Calculations on Mo_W in free-standing monolayer 2H-WS₂ under 2% biaxial tensile strain with dielectric-dependent range-separated hybrid r2SCAN yield an equilibrium charge state at midgap of 0.00 e and an only stable defect charge of 0.00 e.